First-principles data

Calculations on one impact of a neutral 25 eV F atom on bare Ru(0001) surface (at normal incidence, lateral offsets 0.77 Å from Ru at the top and 1.30 Å from Ru 2.0 Å down from the top, surface at 0 K) with r2SCAN molecular dynamics (remark: not checked against measurements; one trajectory, not a mean) yield an E_kin(reflected F) of 14.74 eV, a ratio of outgoing to incoming kinetic energy for scattered fluorine of 59.0 %, an angle between the outgoing direction of the reflected F and the surface normal of 71 degrees and an angle through which the reflected F projectile is deflected from its original direction of 109 degrees.